With r2SCAN, we obtain for an O atom (bonded to 3 In; 3.24 Å from the defect) at interstitial H (charge -1; as H on metal; nearest metals In at 1.7 Å, Zn at 2.8 Å, In at 3.1 Å, Ga at 3.2 Å and Ga at 3.2 Å) in amorphous InGaZnO_x (In/Ga/Zn molar ratio 3/2/1) (remark: not checked against measurements; a learned potential made the glass; usually not the lowest form at this charge; without the cell's charged background, about 0.2 eV higher per unit of positive charge; with the core hole its sign may differ) an O 1s binding energy shift in the initial-state approximation, relative to the O mean in the pristine film of -0.68 eV and an initial-state O 1s core-level shift (CLS) from the same atom's binding energy in the pristine structure of -0.39 eV. With rev-vdW-DF2, we obtain for CH3C(O)NCH adsorbed on Co(0001) a C-O bond length of the adsorbed species of 1.25 Å. With harmonic transition-state theory on optB88-vdW//rev-vdW-DF2, we obtain for the reaction Ru(EtCp)2* → Ru(EtCp)* + (EtCp)* on Ru(0001) (remark: the same calculation in rev-vdW-DF2 missed its lab check on barriers; the path may rise further; only an estimate, as no saddle converged) a log10(k1/s⁻¹), forward step, T = 200 °C of -3.2, a log10(k1/s⁻¹), forward step, T = 300 °C of -0.3, a log10(k1/s⁻¹), forward step, T = 400 °C of 1.7, a lg(k_rev/s⁻¹) at 300 °C, site-normalised, unit coverages of -20.7 and a log10 γ at 300 °C, γ = reaction probability per gas-surface collision of -5.1. Calculations on C on Se's site in cristobalite-like GeSe2 (I-42d) with r2SCAN+rVV10 yield a C–Se nearest-neighbour bond length for charge 0 of 1.83 Å, a Δr(C) from the lattice site, q = 0 of 0.58 Å, a C–Se nearest-neighbour bond length for charge -1 of 1.85 Å, a Δr(C) from the lattice site, q = -1 of 1.04 Å, a C–Se nearest-neighbour bond length for charge -2 of 1.87 Å and a Δr(C) from the lattice site, q = -2 of 0.86 Å. With PBEsol, we obtain for 1L-Ga2Se3 (α-In2Se3 type) (at -2% biaxial strain, in a form with sixfold metals and the middle anion moved along a lattice vector, on the polar form's lattice) (remark: not checked against measurements; the gap closes away from the polar form, so it's sensitive to the k-mesh) a total energy referenced to the polar state of 87.14 meV per 5-atom cell. Calculations on an O atom (bonded to 1 In and 3 Ga; 2.63 Å from the defect) (the lower in shift of 2 such) at interstitial H (charge +1; as a hydroxyl; nearest metals Ga at 2.3 Å, In at 2.6 Å, Ga at 2.6 Å, Zn at 2.7 Å and Ga at 2.9 Å) in InGaZnO4 (amorphous) with r2SCAN (remark: not checked against measurements; a learned potential made the glass; without the cell's charged background, about 0.2 eV higher per unit of positive charge; with the core hole its sign may differ) yield an O 1s binding energy shift in the initial-state approximation, relative to the O mean in the pristine film of 0.30 eV and an initial-state O 1s core-level shift (CLS) from the same atom's binding energy in the pristine structure of 0.11 eV. With HSE06 on r2SCAN geometries, we obtain for an In atom (bonded to 5 O and 1 H; to 5 O without the defect; 2.07 Å from the defect) at an O vacancy holding two H (charge 0; as two H on metals; the missing O was bonded to 1 In and 2 Zn; nearest metals Zn at 2.2 Å, In at 2.2 Å, Zn at 2.4 Å, In at 2.9 Å and Zn at 3.2 Å) in amorphous InGaZnO_x (In/Ga/Zn molar ratio 2/1/3) (remark: such values missed their lab check, which had only other elements; a learned potential made the glass) a ¹¹⁵In nuclear quadrupole coupling constant (C_Q) of -206 MHz. With r2SCAN on r2SCAN+rVV10 geometries, we obtain for a surface Si atom (bonded to 3 O, and to F of the adsorbate; 1.5 Å below the adsorbate-free surface's top heavy atom) beside reacted XeF2 (split into FXe (on O) and F (on Si)) on dried a-SiO2 slab with a free OH coverage of 1.4 nm⁻² and strained Si exposed at the surface (coverage 0.69 × 10¹⁴ cm⁻²) (remark: one small patch, and a learned potential made the glass; the surface is metastable, as it has a lower form; other products may be lower) a net Bader charge of the silicon atom in the ground state of 3.25 e and a q_Bader(Si) with the core hole (hole charge included) of 3.54 e. Calculations on CHCHCHCC adsorbate on RuAl(100), Al-terminated with optB88-vdW//rev-vdW-DF2 (remark: the same calculation in rev-vdW-DF2 missed its lab check) yield a reaction energy of formation from gaseous CH4 and gaseous H2 of 6.68 eV. With transition-state theory on RPBE//r2SCAN+rVV10, we obtain for the reaction O-H* + Si2Cl6 → O-Si(SiCl3)Cl2* + HCl (first ligand exchange; SiCl3 = trichlorosilyl) on hydroxylated m-HfO2(-111) (2.3 terminal OH nm⁻², 2.3 bridging OH nm⁻²) (1.31 nm² supercell) (remark: r2SCAN+rVV10 missed its lab check on barriers; a higher saddle may lie on the way; the saddle may be that of another motion) a log10 of the rate constant in s⁻¹ from an intermediate at 100 °C of 4.3, a log10 of the rate constant in s⁻¹ from an intermediate at 200 °C of 6.2, a log10 of the rate constant in s⁻¹ from an intermediate at 300 °C of 7.4 and a log10 of the rate constant in s⁻¹ from an intermediate at 400 °C of 8.3. With PBEsol, we obtain for Ge grain-boundary diffusion in fcc Cu along the Σ5 (310)[001] symmetric tilt boundary (remark: the same calculation in r2SCAN missed its lab check) an Em of the Ge–vacancy complex on Cu sites, ∥ [001] of 0.68 eV, an Em of the Ge–vacancy complex on Cu sites, ∥ [1-30] of 0.87 eV, a migration energy of the Ge interstitial or interstitialcy along [001] of 0.48 eV and a migration energy of the Ge interstitial or interstitialcy along [1-30] of 0.89 eV. With ωB97M(2)//PBE0-D3(BJ), we obtain for the gas-phase reaction YBr2 → YBr + Br (remark: not checked against measurements) a ΔH_diss(298 K) of the bond of 418.8 kJ mol⁻¹. Calculations on one Cd atom on free-standing monolayer h-BN with an isolated B vacancy, rim-substituted by 3 O atoms with rev-vdW-DF2 on r2SCAN+rVV10 geometries (remark: the same calculation in r2SCAN+rVV10 missed its lab check) yield an E_bind at the most favourable binding site, free-atom reference, positive when bound of 0.13 eV, an energy at the top of the pass-through barrier, relative to the atom far from the sheet of 4.61 eV, an energy relative to an adatom on the pristine sheet at its deepest site of 0.00 eV and an energy of the penetration transition state referenced to the adatom on the pristine sheet of 4.74 eV. Calculations on the reaction CHFBr(g) → CFBr(g) + H(g) with PBE0-D3(BJ)//ωB97X-D3(BJ) (remark: not checked against measurements) yield a bond dissociation energy at 0 K of 3.39 eV. With r2SCAN+rVV10, we obtain for a free-standing (112) film of 8 cation layers cut from tetragonal (P42/nmc) ZrO2 (indexed on a 3.6 × 3.6 × 5.2 Å cell, at -3% biaxial strain, bare) (remark: not checked against measurements; it may have no barrier to the lower form; only metastable) a mean cation–O bond length for 2-coordinate O at the surface of 2.05 Å, a Bader partial charge averaged over surface oxygen atoms bridging 2 cations of -1.25 e, a mean cation–O bond length for 3-coordinate O at the surface of 2.14 Å and a Bader partial charge averaged over surface oxygen atoms bridging 3 cations of -1.30 e. Calculations on free-standing α-Al2O3 in the corundum structure (R-3c, (10-10) slab, thickness = 12 cation layers) (indexed with a = 4.8 Å, b = 4.8 Å, c = 13.0 Å, clean slab biaxially strained by -2%) with r2SCAN+rVV10 (remark: not checked against measurements) yield an out-of-plane distance between metal-ion layers 1 and 2, numbered from each free surface and averaged over the two of 1.380 Å, an out-of-plane distance between metal-ion layers 2 and 3, numbered from each free surface and averaged over the two of 1.541 Å, an out-of-plane distance between metal-ion layers 3 and 4, numbered from each free surface and averaged over the two of 1.368 Å, an out-of-plane distance between metal-ion layers 4 and 5, numbered from each free surface and averaged over the two of 1.410 Å, an out-of-plane distance between metal-ion layers 5 and 6, numbered from each free surface and averaged over the two of 1.377 Å and an out-of-plane distance between metal-ion layers 6 and 7, numbered from each free surface and averaged over the two of 1.400 Å. With HSE06, we obtain for BaAg5 (P6/mmm, hexagonal) (geometry optimized at the r²SCAN level) a mean Fermi velocity vF of 8.82 ×10⁵ m/s. With PBEsol, we obtain for random substitution of silicon by germanium in NiSi2 (nickel disilicide) (Fm-3m, cubic) (5.8 defects per 100 lattice sites, i.e. 9% of the Si sublattice) a mass per unit volume of 5.12 g/cc and a volume change relative to the perfect crystal with the same number of lattice sites (uncertainty at least 0.5 percentage points) of 1.4 %. Calculations on the homogeneous gas reaction in which RhCl3 oxidatively adds SiH4 to afford RhH(SiH3)Cl3 with PW6B95-D3(BJ)//ωB97X-D3(BJ) (remark: the same calculation in ωB97M-V missed its lab check on transition metals' reaction enthalpies; a ground state's spin is unsure; a species has a lower, rearranged form; the bond is only partly broken in the product) yield an enthalpy of reaction at 298 K of -70.3 kJ mol⁻¹. Calculations on polar orthorhombic (Pca21) Hf0.5Zr0.5O2 with La on 12.5% of the cation sites and compensating vacancies on 3.12% of the O sites (fully relaxed (zero stress), one Hf14Zr14La4O62 SQS realization, single ferroelectric domain, Voigt axes 1 ∥ long lattice vector and 3 ∥ P counted from fluorite) with r2SCAN (remark: not checked against measurements) yield a piezoelectric coefficient e31 of -1.66 C m⁻², a piezoelectric coefficient e32 of -1.69 C m⁻², a piezoelectric coefficient e15 of 0.01 C m⁻² and a piezoelectric coefficient e24 of 0.50 C m⁻². With r2SCAN-D4/SMD//B3LYP-D4, we obtain for the oxidative attack of aqueous H2O2 on the Si–C bond of the SiF3-CH3 cluster used to model a low-κ organosilicate (stepwise oxidation mechanism, 3 additional explicit waters, etchant concentration 1 mol/L) (remark: this method missed its lab check; in ωB97M-V/SMD it lies below a neighboring minimum, so is no barrier from that side) a relative Gibbs energy of TS1 (Si-O bond forming and H transfer, 25 °C, separated reactants taken as zero) of 38.2 kJ mol⁻¹. With HSE06, we obtain for a substitutional H impurity (HSi) in diamond cubic silicon (Fd-3m, cubic) (atoms exchanged with reservoirs of the pure elements) (remark: not converged with the cell's size; not checked against measurements) a formation energy E_f of the defect with charge +1 for a Fermi level at the top of the valence band of 3.31 eV. Calculations on the Si-vacancy pair (SiC–VC) in 4H-silicon carbide (P63mc, hexagonal) (4H polytype, charge +1, spin 1/2, on the quasi-cubic site of C and the quasi-cubic site of C, about C1 symmetry, nucleus: Si with 3 C at 1.87 to 1.92 Å and 1 Si at 2.56 Å, 3.3 Å from the atom with the most spin) with HSE06 (remark: the isotropic part lacks core polarization) yield a smallest-magnitude principal value of the ²⁹Si hyperfine tensor of -28.1 MHz, an intermediate-magnitude principal value of the ²⁹Si hyperfine tensor of -28.8 MHz and a ²⁹Si HF tensor principal value Aii (largest in magnitude) of -49.2 MHz. With transition-state theory on ωB97M-V//PBE0-D3(BJ), we obtain for the gas-phase reaction Hf(MeCp)(OtBu)3 → Hf(MeCp)(OH)(OtBu)2 + Me2C=CH2 (remark: not checked against measurements) a common logarithm of the unimolecular rate coefficient in the high-pressure limit (s⁻¹), 200 °C of -14.9, a common logarithm of the unimolecular rate coefficient in the high-pressure limit (s⁻¹), 300 °C of -9.9 and a common logarithm of the unimolecular rate coefficient in the high-pressure limit (s⁻¹), 400 °C of -6.4.